| formula | symmetry | case | theory | remark | result |
|---|---|---|---|---|---|
| Be2Sn2As3P | C2 | - | r2SCAN meta-GGA | - | mean polar LO phonon energy 33 meV |
| Cu2ScO4 | C2/c | - | r2SCAN meta-GGA | - | maximum phonon wavenumber 681 cm-1; maximum ω_LO(Γ) 681 cm-1; average phonon frequency 368 cm-1; Debye temp. (from avg. phonon frequency) 706 K; width of the largest phonon bandgap 0 cm-1; ZPE 68.4 meV atom⁻¹ |
| ZnGaAlTeSe3 | P1 | hole transport | HSE06 with spin–orbit coupling | - | highest power factor normalised by the relaxation time at room temperature with a Seebeck coefficient of magnitude no less than 100 microvolts per K 6.8 ×10¹⁰ W/(m K² s) |
| HgP2 | R3m | - | r²SCAN and r²SCAN+rVV10 | - | low-frequency dielectric constant 18 |
| CaSnS2 | P2_1/m | - | r²SCAN+rVV10 | without LO-TO splitting | highest-frequency Γ mode without LO–TO splitting 294 cm-1 |
| Pt12Si5 | I4/m | - | r2SCAN meta-GGA | has imaginary modes | most imaginary phonon frequency -64 cm-1; maximum phonon wavenumber 421 cm-1 |
| half-Heusler TiIrAs | - | n-type conduction | HSE06 with spin–orbit coupling | - | largest ratio of power factor to scattering time at room temperature 25 ×10¹⁰ W/(m K² s); largest ratio of power factor to scattering time at 600 K 74 ×10¹⁰ W/(m K² s); largest ratio of power factor to scattering time at 900 K 110 ×10¹⁰ W/(m K² s) |
| GdZnAsO | P4/nmm | at 300 K | r2SCAN meta-GGA | - | 50% thermal conductivity accumulation frequency 61 cm-1; 90% thermal conductivity accumulation frequency 367 cm-1 |
| half-Heusler TiPdSn | - | - | r2SCAN meta-GGA | - | single-axis rms displacement u_rms (Ti, 0 K) 0.043 Å; single-axis rms displacement u_rms (Pd, 0 K) 0.035 Å; single-axis rms displacement u_rms (Sn, 0 K) 0.034 Å |
| Mg3Hg2Se5 | I-4m2 | holes | HSE06 with spin–orbit coupling | - | Seebeck coefficient α for a doping density of 1e+18/cm³ at 900 K 681 uV/K; Seebeck coefficient α for a doping density of 1e+19/cm³ at 900 K 484 uV/K; Seebeck coefficient α for a doping density of 1e+20/cm³ at 900 K 288 uV/K; Seebeck coefficient α for a doping density of 1e+21/cm³ at 900 K 107 uV/K |
| CuGa3P2Se2 | P-4m2 | temp. 600 K | r2SCAN meta-GGA | - | a-axis lattice thermal conductivity of a single 100 nm grain 3.2 W m-1 K-1; phonon thermal conductivity in the b direction inside one 100 nm grain 3.2 W m-1 K-1; phonon thermal conductivity in the c direction inside one 100 nm grain 1.5 W m-1 K-1 |
| Zn2Ge3O8 | P4_332 | - | HSE06 hybrid DFT | - | high-frequency relative permittivity 3.50; n 1.87; birefringence 0.000; normal-incidence reflectance below the band gap 0.092; electronic part of the polarisability (α_el) 15.1 Å³ per formula unit |
| CuSbAs2 | I-42d | - | r²SCAN with spin–orbit coupling | The undoped crystal's own electrons and holes change the coefficient by 10 μV/K or more up to 10²⁰ per cm³ at 300 K, up to 10²⁰ at 600 K and up to 10²¹ at 900 K, and the second set's often at heavier doping and lower temperature too. Those values hang on the overlap, and on giving electrons and holes the same relaxation time. r2SCAN can close a real gap. HSE06 gives these bands no gap | relaxation-time-normalized electrical conductivity of the undoped crystal at room temperature 35 ×10¹⁸ per Ω m s; relaxation-time-normalized electrical conductivity of the undoped crystal at 600 K 42 ×10¹⁸ per Ω m s; relaxation-time-normalized electrical conductivity of the undoped crystal at 900 K 51 ×10¹⁸ per Ω m s |
| Ag2GeTeO6 | R3 | - | r²SCAN with spin–orbit coupling | The undoped crystal's own electrons and holes change the coefficient by 10 μV/K or more up to 10¹⁸ per cm³ at 600 K and up to 10¹⁹ at 900 K, and the second set's often at heavier doping and lower temperature too. Those values, of which some even have their sign reversed, hang on the gap, and on giving electrons and holes the same relaxation time. r2SCAN usually makes a gap too narrow. HSE06 gives these bands a gap of 1.97 eV | 600 K intrinsic carrier concentration 5.6e+16 per cm³; 900 K intrinsic carrier concentration 1.4e+18 per cm³ |
| LiBeSb | P6_3mc | - | r2SCAN meta-GGA | - | single-axis rms displacement u_rms (Li, 298 K) 0.143 Å; single-axis rms displacement u_rms (Be, 298 K) 0.097 Å; single-axis rms displacement u_rms (Sb, 298 K) 0.078 Å |
| Ca2AlTiSi2O9F | P1 | - | r2SCAN meta-GGA | - | single-axis rms displacement u_rms (Ca, 0 K) 0.052 Å; single-axis rms displacement u_rms (Al, 0 K) 0.043 Å; single-axis rms displacement u_rms (Ti, 0 K) 0.037 Å; single-axis rms displacement u_rms (Si, 0 K) 0.039 Å; single-axis rms displacement u_rms (O, 0 K) 0.054 Å; single-axis rms displacement u_rms (F, 0 K) 0.055 Å |